{"formula": "TiCoRuSi", "sg": "F-43m", "xc": "r2SCAN", "Ti 3d PDOS at EF (states/eV/Ti atom)": 0.38, "Co 3d PDOS at EF (states/eV/Co atom)": 0.33, "Ru 4d PDOS at EF (states/eV/Ru atom)": 0.28, "Si 3p PDOS at EF (states/eV/Si atom)": 0.19}
{"formula": "monoclinic MnPdAu", "sg": "Cm, No. 8", "xc": "r2SCAN", "shortest Mn–Pd distance [Å]": 2.69, "shortest Mn–Au distance [Å]": 2.77}
{"formula": "BaMgAg2Zn2", "sg": "P-3m1", "xc": "r2SCAN", "CIE 1976 lightness": 81, "CIE 1976 a* coordinate": 11, "b* value": 5, "chroma C*": 12}
{"formula": "tetragonal YSc5Rh4", "sg": "P4/mmm, No. 123", "xc": "r2SCAN", "Re(ε) at 633 nm": -4.0, "optical dielectric constant (imaginary part, 633 nm)": 12}
{"formula": "monoclinic Na2SrNpTe4", "sg": "P2/m, No. 10", "xc": "r2SCAN+rVV10", "magnetization M [μ_B/atom]": 0.0}
{"formula": "CdCo4O8", "sg": "C2/m", "xc": "r2SCAN+U", "atomic volume [Å3/atom]": 11}
{"formula": "orthorhombic Ca11InSb9", "sg": "Iba2, No. 45", "xc": "r2SCAN+rVV10", "b-axis hole effective mass [mₑ]": 0.40, "hole eff. mass (c direction) [mₑ]": 0.50, "mh* along a [mₑ]": 0.54}
{"formula": "hexagonal GaNbS2", "sg": "P-6m2, No. 187", "xc": "r2SCAN", "K0 [GPa]": 52}
{"formula": "monoclinic C6H8N2OS", "sg": "P2_1/c, No. 14", "xc": "r2SCAN+rVV10", "electron effective mass m* [mₑ]": 4.50}
{"formula": "delafossite CoPdO2", "sg": "R-3m", "xc": "r2SCAN+U", "Vzz at the Co nucleus [×10²¹ V/m²]": 1.21, "asymmetry parameter of the electric field gradient at Co": 0.00, "size of the Co NMR quadrupolar coupling CQ [MHz]": 12.3, "highest nuclear quadrupole resonance frequency of cobalt [MHz]": 2.64, "Vzz at the O nucleus [×10²¹ V/m²]": 3.50, "asymmetry parameter of the electric field gradient at O": 0.00}
{"formula": "hexagonal Dy3Ru4Al12", "sg": "P6_3/mmc, No. 194", "xc": "r2SCAN", "local magnetic moment on Dy excluding 4f moments [Bohr magnetons]": 0.05}
{"formula": "Na2RaCl4", "sg": "Cmcm", "xc": "r2SCAN+rVV10 shifted to the HSE06 gap", "index of refraction along a at a wavelength of 589 nm": 1.71, "nb(589 nm)": 1.69, "refractive index n in the crystallographic c direction at λ = 589 nm": 1.69}
{"formula": "rhombohedral Ca2PdZn16", "sg": "R3m, No. 160", "xc": "r2SCAN", "Re(ε) at 633 nm": -14, "optical dielectric constant (imaginary part, 633 nm)": 20}
{"formula": "tetragonal La4CBi2", "sg": "I4/mmm, No. 139", "xc": "r2SCAN+rVV10", "DOS at the Fermi level (SOC included) [per eV per atom]": 0.78}
{"formula": "tetragonal HfZn2In", "sg": "P4/mmm, No. 123", "xc": "r2SCAN", "DOS at the Fermi level (SOC included) [per eV per atom]": 0.30}
{"formula": "tetragonal Ti2WCu", "sg": "P4/mmm, No. 123", "xc": "r2SCAN", "K0 [GPa]": 160}
{"formula": "rhombohedral Ba3Ru2OsO9", "sg": "R-3m, No. 166", "xc": "r2SCAN", "maximum ρλ over the transport axes [×10⁻¹⁶ Ω m²]": 118, "current spin polarization [%]": 98}
{"formula": "tetragonal DyBi2O4Cl", "sg": "P4/mmm, No. 123", "xc": "r2SCAN", "oxygen 2p occupation number per atom": 5.0, "O 2p-band center vs. VBM (occupied states) [eV]": -2.27, "chlorine 3p occupation number per atom": 5.6, "Cl 3p-band center vs. VBM (occupied states) [eV]": -1.98}
{"formula": "orthorhombic WO(P2O7)", "sg": "Pnma, No. 62", "xc": "r2SCAN+rVV10 shifted to the HSE06 gap", "index of refraction along a at a wavelength of 589 nm": 1.90, "nb(589 nm)": 1.90, "refractive index n in the crystallographic c direction at λ = 589 nm": 1.83}
{"formula": "NaCo2F5", "sg": "Cmcm", "xc": "r2SCAN+U", "ratio of bulk to shear moduli (K/G)": 3.20, "vl [km s⁻¹]": 5.26, "S-wave velocity VS [km s⁻¹]": 2.47, "average elastic wave velocity vm [km s⁻¹]": 2.78, "Debye temperature θD [K]": 354, "amorphous limit of the lattice thermal conductivity [W/(m K)]": 1.0}
{"formula": "La3MnFeS7", "sg": "P63", "xc": "r2SCAN", "G [GPa]": 29.2, "Young's modulus [GPa]": 75.4, "Poisson coefficient": 0.29, "density [g/cm^3]": 4.55, "incompressibility K [GPa]": 59.3, "universal anisotropy index A^U": 0.52}
{"formula": "K2Bi2Al2O7", "sg": "P-3m1", "xc": "r2SCAN", "effective mass of conduction electrons within the a–b plane [mₑ]": 0.59, "electron effective mass along [001] [mₑ]": 1.1}
{"formula": "Na3Mn2InSe6", "sg": "C2/m", "xc": "r2SCAN", "average volume of sodium atoms by Bader partitioning [Å³]": 9.6, "average volume of manganese atoms by Bader partitioning [Å³]": 11.6, "average volume of indium atoms by Bader partitioning [Å³]": 16.3, "average volume of selenium atoms by Bader partitioning [Å³]": 33.3}
{"formula": "orthorhombic MgFe2F6", "sg": "Pnnm, No. 58", "xc": "r2SCAN+U", "heat of formation [eV per atom]": -2.9}